Calculated properties

Q: What does TASK on r2SCAN geometries give for P63mc ZnO containing 2.6×10²¹ cm⁻³ of H_O substitutional defects (6.25% of O sites) (periodic array of neutral dopants, at the undoped r2SCAN lattice, site symmetry 3m, no spin-orbit coupling) (remark: not checked against measurements; another form is close in energy, and other methods may prefer it)?
A: The dopant scattering strength for electrons 1.05 eV from the band edge at scattering vector 0.60 Å⁻¹, as rms matrix element times cell volume is 170 eV Å³.

Task: estimate the HSE06 on r2SCAN geometries result for In2O3 (Ia-3) with Ge on 3.12% of the In sites (9.5×10²⁰ cm⁻³) (periodic array of neutral dopants, site beside 6 O, at the undoped r2SCAN lattice, site symmetry -3, no spin-orbit coupling) (remark: not checked against measurements; another form is close in energy, and other methods may prefer it).
Answer: dopant scattering strength for electrons 1.21 eV from the band edge at scattering vector 0.62 Å⁻¹, as rms matrix element times cell volume 53 eV Å³

Q: What does TASK on r2SCAN geometries give for GaN:Sn (P6_3mc, N_Sn = 6.1×10²⁰ cm⁻³, substitutional on 1.39% of the Ga sublattice) (periodic array of neutral dopants, at the undoped r2SCAN lattice, no spin-orbit coupling) (remark: not checked against measurements)?
A: The dopant scattering strength for electrons 0.65 eV from the band edge at scattering vector 0.40 Å⁻¹, as rms matrix element times cell volume is 210 eV Å³.

Q: What does HSE06 on r2SCAN geometries give for 4H-SiC:Sb (P63mc, [Sb] = 1.0×10²¹ cm⁻³, 2.08% of C sites) (periodic array of neutral dopants, site beside 4 Si (hexagonal), at the undoped r2SCAN lattice, site symmetry 3m, no spin-orbit coupling) (remark: not checked against measurements; another form is close in energy, and other methods may prefer it)?
A: The dopant scattering strength for electrons 0.00 eV from the band edge at scattering vector 1.18 Å⁻¹, as rms matrix element times cell volume is 100 eV Å³.

Q: What does HSE06 on r2SCAN geometries give for 4H-SiC:N (P63mc, [N] = 1.3×10²¹ cm⁻³, 2.78% of C sites) (periodic array of neutral dopants, site beside 4 Si (hexagonal), at the undoped r2SCAN lattice, site symmetry 3m, no spin-orbit coupling) (remark: not checked against measurements; another form is close in energy, and other methods may prefer it)?
A: The dopant scattering strength for electrons 0.40 eV from the band edge at scattering vector 0.79 Å⁻¹, as rms matrix element times cell volume is 17 eV Å³.

Q: What does TASK on r2SCAN geometries give for GaAs (F-43m) at 6.25% Se occupancy of the As site (1.4×10²¹ Se atoms per cm³) (periodic array of neutral dopants, at the undoped r2SCAN lattice, no spin-orbit coupling) (remark: not checked against measurements)?
A: The dopant scattering strength for electrons 0.41 eV from the band edge at scattering vector 1.11 Å⁻¹, as rms matrix element times cell volume is 41 eV Å³.

Task: estimate the DFT (r2SCAN) result for SnO2 (P42/mnm) at a substitutional Sb doping level of 5.7×10²⁰/cm³ (2.08% of Sn positions) (periodic array of neutral dopants, at the undoped r2SCAN lattice, no spin-orbit coupling) (remark: not checked against measurements).
Answer: dopant scattering strength for electrons 1.07 eV from the band edge at scattering vector 0.57 Å⁻¹, as rms matrix element times cell volume 110 eV Å³

Q: What does TASK on r2SCAN geometries give for SnO2 (P42/mnm) with Mo on 3.12% of the Sn sites (8.6×10²⁰ cm⁻³) (periodic array of neutral dopants, at the undoped r2SCAN lattice, no spin-orbit coupling) (remark: not checked against measurements)?
A: The dopant scattering strength for electrons 1.28 eV from the band edge at scattering vector 0.66 Å⁻¹, as rms matrix element times cell volume is 81 eV Å³.

Q: What does DFT (r2SCAN) give for 3C-SiC (F-43m) with N on 1.56% of the Si sites (7.6×10²⁰ cm⁻³) (periodic array of neutral dopants, at the undoped r2SCAN lattice, site symmetry 3m, no spin-orbit coupling) (remark: not checked against measurements)?
A: The dopant scattering strength for electrons 0.00 eV from the band edge at scattering vector 1.44 Å⁻¹, as rms matrix element times cell volume is 23 eV Å³.

Task: estimate the TASK on r2SCAN geometries result for P63mc GaN containing 1.2×10²¹ cm⁻³ of Se_N substitutional defects (2.78% of N sites) (periodic array of neutral dopants, at the undoped r2SCAN lattice, no spin-orbit coupling) (remark: not checked against measurements).
Answer: dopant scattering strength for electrons 1.21 eV from the band edge at scattering vector 0.61 Å⁻¹, as rms matrix element times cell volume 68 eV Å³

Task: estimate the DFT (r2SCAN) result for R3m InGaZnO4 with 11.1% of the Zn atoms replaced by Hf (1.4×10²¹ cm⁻³) (crystal with Ga and Zn in separate layers, periodic array of neutral dopants, at the undoped r2SCAN lattice, no spin-orbit coupling) (remark: not checked against measurements).
Answer: dopant scattering strength for electrons 1.51 eV from the band edge at scattering vector 0.73 Å⁻¹, as rms matrix element times cell volume 8 eV Å³

Task: estimate the DFT (r2SCAN) result for InAs (F-43m) at 6.25% Ga occupancy of the In site (1.1×10²¹ Ga atoms per cm³) (periodic array of neutral dopants, at the undoped r2SCAN+rVV10 lattice, no spin-orbit coupling) (remark: not checked against measurements).
Answer: dopant scattering strength for electrons 1.19 eV from the band edge at scattering vector 1.03 Å⁻¹, as rms matrix element times cell volume 30 eV Å³